Compound; Space group; Functional; Result
(I2)(AsF6); C2/m, no. 12; r²SCAN+rVV10; "electron density-of-states effective mass 18 m_e; N_C (300 K) 1.9e+21 cm^-3; energy separation between the two lowest conduction bands 1.22 eV; hole effective mass 1.9 m_e; density-of-states mass m_d* for holes 1.9 m_e; N_V (300 K) 6.7e+19 cm^-3"
Ca2Pd4Sb3As; P-4m2, no. 115; r²SCAN; density of states at the Fermi level with spin-orbit coupling 0.40 per eV per atom
Np2AmO6; P-3m1, no. 164; r²SCAN+U; "magnetisation μ_0M 1.07 T; spin polarization at the Fermi level 100 %"
Y4SbAsSe2; P2/m; r²SCAN+rVV10; "occupied As 4s band centre relative to E_F -11.45 eV; 4p orbital population per As atom (occupied states) 4.0; occupied As 4p band centre relative to E_F -3.32 eV; 4p orbital population per Se atom (occupied states) 4.7; occupied Se 4p band centre relative to E_F -4.96 eV"